According to B3LYP-D4/C-PCM, the first intermediate in the aqueous oxidation of the In-As bond of In(OH)2(H2O)-AsH2 (a cluster model of InAs) by H2O2 (no further explicit waters, etchant at 1 mol/L, multistep oxidation; at this point: with the bond whole and no new group other than water on the metal after the oxidant has split) has a distance between the central In and the leaving As of 2.621 Å.
According to B3LYP-D4/C-PCM, transition state 2 of the aqueous-phase In(OH)2(H2O)-AsH2 + HF reaction (In–As scission, cluster model of InAs) (4 further explicit waters, etchant at 1 mol/L, a path on which the metal first binds the new group; at this point: 3 H transfers) has a distance between the central In and the leaving As of 2.606 Å and an unsigned wavenumber of the imaginary mode of 1077 cm-1.